Q: What does r2SCAN give for the neutral silicon vacancy (VSi) in ZrTi<sub>2</sub>SiO<sub>8</sub> (space group Cmmm) (48-atom cell)?
A: The net spin magnetic moment per cell is 2 μ_B and the maximum site-projected spin moment is 0.386 μ_B.

Task: estimate the r2SCAN result for a magnesium atom occupying a calcium lattice site (MgCa) in SrCa<sub>2</sub>Pt<sub>9</sub> (space group C2/m) (1 in 6).
Answer: substitution energy E<sub>sub</sub> 1.4 eV

Task: estimate the PET-OMat-S (machine-learned potential) result for a neutral zirconium-on-titanium antisite (ZrTi) in Zr<sub>3</sub>Ti<sub>2</sub>N<sub>5</sub> (space group I4/mmm) (50-atom cell, from the pure elements).
Answer: defect formation energy -0.3 eV

Task: estimate the PBEsol result for the (001) surface plane of V<sub>2</sub>NiSi<sub>2</sub> (space group C2/m) (22.8 Å film).
Answer: γ<sub>surf</sub> 2.7 J m⁻²

Task: estimate the GW (G0W0 from r2SCAN) result for cotunnite PbCl<sub>2</sub>.
Answer: calculated band-gap energy 4.5 eV
Measurements on it find a band gap of 4.86 eV (orthorhombic, 5 K, from n=1 and n=2 excitons, assumed hydrogenic, exciton series).

Task: estimate the r2SCAN result for a (0001) slab of Pt<sub>3</sub>Au<sub>2</sub> (about 12 Å thick ({111} on the underlying cubic axes), with Ni for the outermost Pt) (remark: doubtful).
Answer: work function 4.4 eV

Q: What does PET-MAD-S 1.6 (machine-learned potential) give for the (100) surface plane of RaPo<sub>3</sub> (space group P4/mbm) (12.3 Å film)?
A: The γ<sub>surf</sub> is 0.2 J m⁻².

Q: What does OFR2 give for FrAsH (space group C2/m)?
A: The hole effective mass m<sub>h</sub>* harmonically averaged over directions is 0.642 mₑ.